## one N2 molecule on free-standing graphene with a hexavacancy formed by removing one six-membered ring, physisorbed configuration
HSE06-D3(BJ) on r²SCAN+rVV10 geometries results
remark: the molecule can also react with the sheet
magnitude of the strongest oppositely oriented atomic moment, PAW-sphere integration: 0.58 μB
μ_max (PAW sphere): 0.58 μB